Calculated properties

Calculations on an atomically thin sheet of tungsten disulfide with HSE yield an IP of 6.1 eV.

Calculations on Ag3AuI4 (P3m1) (-1.5% biaxial strain in the (0001) plane) with PET-OMAD-S+D3(BJ) (machine-learned potential) yield an atomic volume of 28 Å³/atom.

Calculations on aluminum vanadate (Cmmm) with PW91 yield a computed energy band gap of 0.2 eV.

With GGA-PBE, we obtain for AuAgAl intermetallic (R3m) ([0001], [11-20] shear strain component = +2.4%) an average DOS within approximately ±0.2 eV of the Fermi level of 0.268 states/eV per atom, a mean Fermi velocity ⟨vF⟩ of 10.53 10⁵ m/s, a strain energy of 1.052 meV per atom and a shear stress component of 0.850 GPa.

With GGA-PBEsol, we obtain for potassium yttrium tetrafluoride (R-3m) (remark: without LO-TO splitting) a highest-frequency Γ mode without LO–TO splitting of 450 1/cm.

Calculations on V3PdHg8 (P4/mmm) with MACE-MPA-0 (machine-learned potential) yield a ΔHf of 0.3 eV per atom.

Calculations on ordered AlAs₀.₅Sb₀.₅ (R3m) with PET-MAD-S 1.6 (machine-learned potential) yield a ΔHf of -0.4 eV per atom.

Calculations on the scandium yttrium aluminum nitride Sc₃YAl₂N₆ (Cm) with PET-OMAD-S (machine-learned potential) yield a ΔHf of -1.6 eV per atom.

With GGA-PBE, we obtain for silica (P6₂22) (+1.2% isotropic strain within the (0001) plane) (remark: doubtful: the differences between the cells may be largely numerical noise or rounding) a hole effective mass (harmonic mean over directions) of 2.463 m₀.

Calculations on ordered Cs₀.₅Na₀.₅F (R-3m) with PET-OMAD-S+D3(BJ) (machine-learned potential) yield an atomic volume of 18 Å³/atom.

With DFT-LDA, we obtain for an atomically thin sheet of SnSeTe an electron work function of 5.3 eV.

With GGA-PBEsol, we obtain for FeCo2 (R3m) (+3% biaxial strain in the (10-10) plane, other dimensions held) (remark: doubtful) an average DOS within approximately ±0.2 eV of the Fermi level of 1.099 states/eV per atom, a spin polarization around the Fermi energy of -51.41 %, a largest on-site spin moment of 2.814 μB and a strain energy of 24.38 meV per atom.

Calculations on the indium telluride In₆Te₇ (P2₁/m) with GGA-PBEsol yield an atomic volume of 30 Å³/atom.

With GGA-PBEsol, we obtain for an atomically thin sheet of Zr₂SSe₂Te (both in-plane lattice constants changed by -1%) (remark: doubtful) an electron work function of 5.1 eV.

With r²SCAN, we obtain for ordered Si₀.₇₅Sn₀.₂₅ (P-4m2) (remark: without LO-TO splitting) a highest-frequency Γ mode without LO–TO splitting of 458 1/cm.

With GGA-PBE, we obtain for InN (P63/mmc) a calculated density of 7.955 g cm⁻³, an average distance from each atom to its closest neighbor of 2.380 Å, an a of 3.299 Å, a unit-cell parameter c of 5.707 Å and a d_min(In–any atom) of 2.380 Å. As measured, InN (P63mc) has a density of 6.8 g/cm³ (298 K).

With DFT-LDA, we obtain for ordered Hf₀.₅Ti₀.₅O₂ (I-4m2) (+1% isotropic strain within the (110) plane) a lattice strain Δd/d0 of the (110) planes of -1.209 %.

Calculations on tetragonal strontium titanate (I4/mcm) (-1.5% isotropic strain within the (001) plane) with PET-OMat-S (machine-learned potential) yield a strain energy of 5.302 meV per atom and an average in-plane normal stress (+ tensile, − compressive) of -4.696 GPa.

Calculations on ordered Sn₀.₄Si₀.₆ (Cm) (+2% isotropic strain within the (001) plane) with GFN1-xTB (tight binding) (remark: without LO-TO splitting) yield a highest-frequency Γ mode without LO–TO splitting of 477 1/cm.

With r²SCAN, we obtain for lanthanum lutetium oxide (P3m1) a hole effective mass (harmonic mean over directions) of 1.253 m₀.

Calculations on the molybdenum ruthenium platinum silicide MoRuPt₄Si₆ (Pm) with AM05 yield an average DOS within approximately ±0.4 eV of the Fermi level of 0.290 states/eV per atom.

With MACE-MPA-0 (machine-learned potential), we obtain for Ba₂VSbO₆ (P4/mmm) an isotropic shear modulus μ (Hill approximation) of 72.50 GPa, a Hill Young's modulus EH of 183.2 GPa, a C11 of 226.4 GPa, a C12 of 90.95 GPa, a C13 of 88.93 GPa and a C33 of 178.9 GPa.

Calculations on Si₅C₃Ge₂ (I-4m2) (+1.2% uniaxial strain parallel to [001]) with GGA-PBEsol (remark: doubtful) yield a strain energy of 1.060 meV per atom.

With GGA-PBEsol, we obtain for the potassium gallium tin oxide KGaSnO₄ (P6₃) a calculated density of 3.854 g cm⁻³, an average distance from each atom to its closest neighbor of 1.992 Å, an a of 5.485 Å, a unit-cell parameter c of 9.643 Å and a mean Sn-site bond distance (CN = 4) of 1.950 Å.

Calculations on Hf₃Ti₂Ga₃ intermetallic (P6₃/mcm) (+1.6% isotropic strain within the (0001) plane) with GGA-PBEsol yield a lattice strain Δd/d0 of the (0001) planes of -1.224 %.

With GGA-PBEsol, we obtain for the tungsten niobium carbide W₂Nb₂C₃ (I4/mmm) a calculated density of 11.87 g cm⁻³, an average distance from each atom to its closest neighbor of 2.128 Å, an a of 4.341 Å, a unit-cell parameter c of 8.750 Å and a mean W-site bond distance (CN = 5) of 2.153 Å.

With GGA-PBE, we obtain for ordered Mg₀.₂₅Zn₀.₇₅O (Cm) (+4.5% biaxial (001) strain at constant perpendicular cell length) a conduction-band effective mass of 0.18 m₀.

With GGA-PBEsol, we obtain for CoCuAl₃ intermetallic (I4mm) an a of 2.839 Å, a unit-cell parameter c of 16.02 Å, a calculated density of 5.231 g cm⁻³, an average distance from each atom to its closest neighbor of 2.492 Å, a shortest center-to-vertex distance in the Co coordination polyhedron of 2.442 Å and a d_max from Co to its first coordination shell of 2.451 Å.

Calculations on ordered CoGe₀.₂₅Si₀.₇₅ (R3) (-0.75% isotropic strain within the (0001) plane) with GFN1-xTB (tight binding) yield an atomic volume of 12 Å³/atom.

Calculations on ordered Mg₀.₅Zn₀.₅S (P3m1) with GGA-PBE yield an atomic volume of 22 Å³/atom.

Calculations on ordered Sn₁.₅Ge₁.₅N₄ (R-3m) with GGA-PBE yield an a of 6.189 Å, a unit-cell parameter c of 15.12 Å, a calculated density of 6.817 g cm⁻³ and an average distance from each atom to its closest neighbor of 2.000 Å.

Calculations on an atomically thin sheet of tantalum diselenide (both in-plane lattice constants changed by -1.2%) with r²SCAN yield an average DOS within approximately ±0.2 eV of the Fermi level of 0.762 states/eV per atom, a strain energy of 5.171 meV per atom and a mean normal membrane stress (tension positive) of -1.831 N/m.